DFT results

1. amorphous indium zinc oxide with an atomic In:Zn ratio of 5:1, O atom (bonded to 2 In and 2 Zn; 2.77 Å from the defect) at an O vacancy with one H 2.3 Å away (charge -1; as H on metal; the missing O was bonded to 1 In and 2 Zn; the metals nearest to the vacant site are Zn at 1.5 Å, Zn at 1.6 Å, In at 1.8 Å, In at 3.0 Å and In at 3.7 Å): r2SCAN (remark: not checked against measurements; a learned potential made the glass; it may ionize in a larger cell; metals trap two of the electrons, and in HSE06 such forms are almost never as stable as charge +1; without the cell's charged background, about 0.2 eV higher per unit of positive charge; with the core hole its sign may differ) initial-state O 1s core-level binding energy shift relative to the O average in the defect-free film -0.24 eV, O 1s binding energy shift in the initial-state approximation, relative to the same atom without the defect 0.02 eV
2. amorphous oxide with a metal composition of In:Ga:Zn = 3:1:1, O atom (neighbours Zn at 1.90 Å (which has 4 O), In at 2.09 Å (3 O), In at 2.19 Å (6 O); 3.41 Å from the defect) at an O vacancy with one H 3.6 Å away (charge -1; as H on metal; the missing O was bonded to 3 In; the metals nearest to the vacant site are Ga at 1.7 Å, In at 1.7 Å, In at 2.3 Å, In at 3.1 Å and In at 3.1 Å): r2SCAN (remark: not checked against measurements; a learned potential made the glass; it may ionize in a larger cell; metals trap two of the electrons, and in HSE06 such forms are almost never as stable as charge +1; without the cell's charged background, about 0.2 eV higher per unit of positive charge; with the core hole its sign may differ) initial-state O 1s core-level binding energy shift relative to the O average in the defect-free film -0.54 eV, O 1s binding energy shift in the initial-state approximation, relative to the same atom without the defect -0.34 eV
3. amorphous In-Ga-Zn oxide (In:Ga:Zn = 1:4:1), O atom (bonded to 1 In, 1 Ga and 1 Zn; 2.84 Å from the defect) at an O vacancy (charge +2; the missing O was bonded to 2 Ga and 1 Zn; nearest metals Ga at 2.2 Å, Zn at 2.5 Å, Ga at 2.9 Å, Ga at 3.0 Å and Ga at 3.2 Å): r2SCAN (remark: not checked against measurements; a learned potential made the glass; includes a lasting rearrangement of the glass; without the cell's charged background, about 0.2 eV higher per unit of positive charge; with the core hole its sign may differ) initial-state O 1s core-level binding energy shift relative to the O average in the defect-free film -0.16 eV, O 1s binding energy shift in the initial-state approximation, relative to the same atom without the defect -0.07 eV
4. amorphous gallium zinc oxide with an atomic Ga:Zn ratio of 1:1, O atom (bonded to 1 Ga and 3 Zn; 3.06 Å from the defect) at an O vacancy holding one H (charge +1; as H on metal; the missing O was bonded to 1 Ga and 2 Zn; nearest metals Zn at 1.7 Å, Zn at 2.0 Å, Ga at 2.9 Å, Ga at 3.0 Å and Ga at 3.4 Å): r2SCAN (remark: not checked against measurements; a learned potential made the glass; without the cell's charged background, about 0.2 eV higher per unit of positive charge; with the core hole its sign may differ) initial-state O 1s core-level binding energy shift relative to the O average in the defect-free film 0.07 eV, O 1s binding energy shift in the initial-state approximation, relative to the same atom without the defect -0.01 eV
5. amorphous InGaZnO4 cooled from the melt at 3 K/ps, O atom (bonded to 3 Ga; 2.77 Å from the defect) at an O vacancy holding one H (charge -1; as H on metal; the missing O was bonded to 2 Ga and 2 Zn; nearest metals Ga at 1.6 Å, Zn at 1.7 Å, Zn at 2.0 Å, Ga at 2.5 Å and Zn at 3.4 Å): r2SCAN (remark: not checked against measurements; a learned potential made the glass; it may ionize in a larger cell; metals trap two of the electrons, and in HSE06 such forms are almost never as stable as charge +1; without the cell's charged background, about 0.2 eV higher per unit of positive charge; with the core hole its sign may differ) initial-state O 1s core-level binding energy shift relative to the O average in the defect-free film 0.53 eV, O 1s binding energy shift in the initial-state approximation, relative to the same atom without the defect -0.18 eV
6. amorphous gallium zinc oxide with an atomic Ga:Zn ratio of 5:1, O atom (bonded to 2 Ga and 1 Zn; 2.87 Å from the defect) at interstitial H (charge -1; as H on metal; nearest metals Ga at 1.6 Å, Ga at 2.7 Å, Ga at 3.2 Å, Ga at 3.2 Å and Zn at 3.4 Å): r2SCAN (remark: not checked against measurements; a learned potential made the glass; usually not the lowest form at this charge; includes a lasting rearrangement of the glass; without the cell's charged background, about 0.2 eV higher per unit of positive charge; with the core hole its sign may differ) initial-state O 1s core-level binding energy shift relative to the O average in the defect-free film -0.23 eV, O 1s binding energy shift in the initial-state approximation, relative to the same atom without the defect -0.14 eV
7. amorphous indium zinc oxide with an atomic In:Zn ratio of 1:2, O atom (bonded to 2 In and 2 Zn; 1.74 Å from the defect) at interstitial H (charge +1; as a hydroxyl; nearest metals Zn at 2.3 Å, Zn at 2.4 Å, In at 2.5 Å, Zn at 2.5 Å and Zn at 2.6 Å): r2SCAN (remark: not checked against measurements; a learned potential made the glass; without the cell's charged background, about 0.2 eV higher per unit of positive charge; with the core hole its sign may differ) initial-state O 1s core-level binding energy shift relative to the O average in the defect-free film 0.07 eV, O 1s binding energy shift in the initial-state approximation, relative to the same atom without the defect 0.34 eV
8. amorphous gallium zinc oxide with an atomic Ga:Zn ratio of 1:2, O atom (bonded to 1 Ga and 3 Zn; 2.86 Å from the defect) at an O vacancy with one H 3.9 Å away (charge -1; as H on metal; the missing O was bonded to 1 Ga and 3 Zn; the metals nearest to the vacant site are Zn at 1.5 Å, Zn at 1.6 Å, Zn at 1.8 Å, Zn at 2.0 Å and Zn at 3.3 Å): r2SCAN (remark: not checked against measurements; a learned potential made the glass; metals trap two of the electrons, and in HSE06 such forms are almost never as stable as charge +1; without the cell's charged background, about 0.2 eV higher per unit of positive charge; with the core hole its sign may differ) initial-state O 1s core-level binding energy shift relative to the O average in the defect-free film 0.29 eV, O 1s binding energy shift in the initial-state approximation, relative to the same atom without the defect -0.04 eV
9. amorphous Ga2O3, O atom (bonded to 3 Ga; 3.42 Å from the defect) at interstitial H (charge -1; as a hydroxyl; nearest metals Ga at 2.4 Å, Ga at 2.4 Å, Ga at 2.5 Å, Ga at 3.0 Å and Ga at 3.2 Å): r2SCAN (remark: not checked against measurements; a learned potential made the glass; metals trap two of the electrons; without the cell's charged background, about 0.2 eV higher per unit of positive charge; with the core hole its sign may differ) initial-state O 1s core-level binding energy shift relative to the O average in the defect-free film -0.09 eV, O 1s binding energy shift in the initial-state approximation, relative to the same atom without the defect 0.10 eV
10. amorphous oxide with a metal composition of In:Ga:Zn = 10:1:1, O atom (bonded to 4 In; 3.43 Å from the defect) at interstitial H (charge -1; as a hydroxyl; nearest metals Zn at 2.5 Å, In at 2.6 Å, In at 2.8 Å, In at 2.9 Å and In at 3.3 Å): r2SCAN (remark: not checked against measurements; a learned potential made the glass; it may ionize in a larger cell; metals trap two of the electrons, and in HSE06 such forms are almost never as stable as charge +1; without the cell's charged background, about 0.2 eV higher per unit of positive charge; with the core hole its sign may differ) initial-state O 1s core-level binding energy shift relative to the O average in the defect-free film -0.45 eV, O 1s binding energy shift in the initial-state approximation, relative to the same atom without the defect -0.21 eV
11. amorphous oxide with a metal composition of In:Ga:Zn = 2:3:1, O atom (bonded to 1 In, 1 Ga and 1 Zn; 3.28 Å from the defect) at an O vacancy holding one H (charge +1; as H on metal; the missing O was bonded to 2 In and 2 Ga; nearest metals Ga at 1.9 Å, In at 2.3 Å, Ga at 2.5 Å, In at 2.8 Å and Ga at 3.6 Å): r2SCAN (remark: not checked against measurements; a learned potential made the glass; without the cell's charged background, about 0.2 eV higher per unit of positive charge; with the core hole its sign may differ) initial-state O 1s core-level binding energy shift relative to the O average in the defect-free film -0.66 eV, O 1s binding energy shift in the initial-state approximation, relative to the same atom without the defect 0.08 eV
12. amorphous indium zinc oxide with an atomic In:Zn ratio of 1:5, O atom (bonded to 4 Zn; 3.98 Å from the defect) at interstitial H (charge -1; as a hydroxyl; nearest metals Zn at 2.5 Å, Zn at 2.5 Å, Zn at 2.6 Å, Zn at 2.7 Å and In at 2.9 Å): r2SCAN (remark: not checked against measurements; a learned potential made the glass; it may ionize in a larger cell; metals trap two of the electrons, and in HSE06 such forms are almost never as stable as charge +1; includes a lasting rearrangement of the glass; without the cell's charged background, about 0.2 eV higher per unit of positive charge; with the core hole its sign may differ) initial-state O 1s core-level binding energy shift relative to the O average in the defect-free film -0.01 eV, O 1s binding energy shift in the initial-state approximation, relative to the same atom without the defect -0.03 eV
13. amorphous indium zinc oxide with an atomic In:Zn ratio of 2:1, O atom (bonded to 3 In; 3.74 Å from the defect) at interstitial H (charge +1; as a hydroxyl; nearest metals Zn at 2.4 Å, In at 2.6 Å, In at 2.7 Å, In at 2.7 Å and Zn at 3.0 Å): r2SCAN (remark: not checked against measurements; a learned potential made the glass; includes a lasting rearrangement of the glass; without the cell's charged background, about 0.2 eV higher per unit of positive charge; with the core hole its sign may differ) initial-state O 1s core-level binding energy shift relative to the O average in the defect-free film -0.11 eV, O 1s binding energy shift in the initial-state approximation, relative to the same atom without the defect 0.06 eV
14. amorphous In-Ga oxide (In:Ga = 1:2), O atom (bonded to 2 In and 1 Ga; to 1 In and 2 Ga without the defect; 1.54 Å from the defect) at an O vacancy holding two H (charge +2; as one H on metal and a hydroxyl; the missing O was bonded to 2 In and 1 Ga; nearest metals Ga at 1.9 Å, In at 2.3 Å, In at 2.4 Å, In at 3.4 Å and Ga at 3.5 Å): r2SCAN (remark: not checked against measurements; a learned potential made the glass; includes a lasting rearrangement of the glass; without the cell's charged background, about 0.2 eV higher per unit of positive charge; with the core hole its sign may differ) initial-state O 1s core-level binding energy shift relative to the O average in the defect-free film 0.26 eV, O 1s binding energy shift in the initial-state approximation, relative to the same atom without the defect 0.93 eV
15. amorphous indium gallium oxide with an atomic In:Ga ratio of 1:5, O atom (bonded to 1 In and 2 Ga; 3.25 Å from the defect) at interstitial H (charge +1; as a hydroxyl; nearest metals Ga at 2.3 Å, Ga at 2.5 Å, In at 2.8 Å, Ga at 2.8 Å and In at 3.3 Å): r2SCAN (remark: not checked against measurements; a learned potential made the glass; includes a lasting rearrangement of the glass; without the cell's charged background, about 0.2 eV higher per unit of positive charge; with the core hole its sign may differ) initial-state O 1s core-level binding energy shift relative to the O average in the defect-free film -0.25 eV, O 1s binding energy shift in the initial-state approximation, relative to the same atom without the defect 0.00 eV
16. amorphous oxide with a metal composition of In:Ga:Zn = 2:1:2, O atom (bonded to 3 In and 1 Ga; 3.44 Å from the defect) at an O vacancy (charge 0; the missing O was bonded to 1 In, 1 Ga and 1 Zn; nearest metals Ga at 1.6 Å, In at 1.6 Å, Zn at 2.0 Å, In at 3.3 Å and Zn at 3.4 Å): r2SCAN (remark: not checked against measurements; a learned potential made the glass; with the core hole its sign may differ) initial-state O 1s core-level binding energy shift relative to the O average in the defect-free film 0.16 eV, O 1s binding energy shift in the initial-state approximation, relative to the same atom without the defect 0.15 eV